Na₅AsO₄Te (P4/nmm, No. 129) by MACE-MPA-0+D3(BJ) (machine-learned potential) → G_Hill 15.58 GPa, E_VRH 40.39 GPa, C11 50.92 GPa, C12 26.93 GPa, C13 24.59 GPa, C33 44.65 GPa
Cu₃AsS₄ (I-42m, No. 121), C incorporated on the S sublattice (CS), 1 in every 16 substituted by GGA-PBEsol → substitution energy 3.3 eV
RuNi₂Cu (P-6m2, No. 187), (11-20) slab, film thickness 5.1 Å by r²SCAN → near-Fermi-level density of states (DOS, window half-width ≈ 0.2 eV) 1.088 states/eV per atom, spin polarization near EF -12.66 %, largest atomic spin magnetic moment 1.438 μB
IrPtNi₂Al₄ (I4mm, No. 107), (100) slab, film thickness 8.1 Å by GGA-PBEsol → surface energy σ 1.7 J m⁻²